Simulation summary

| compound | symmetry | case | theory | result |
|---|---|---|---|---|
| AgRb5P2 | P63/mmc, hexagonal | - | r2SCAN | ΔH_f -0.35 eV/atom |
| Aurivillius-phase calcium bismuth tantalate | Cmc21, orthorhombic | (111) surface | r2SCAN | surface energy per unit area 1.01 J/m^2 |
| NbSn3 | P42/mnm | (111) surface | r2SCAN | r2SCAN-calculated energy of nondissociative adsorption of NH3 -1.20 eV |
| SnMg2SiN4 | Pc, monoclinic | - | r2SCAN | ΔH_f -0.92 eV/atom |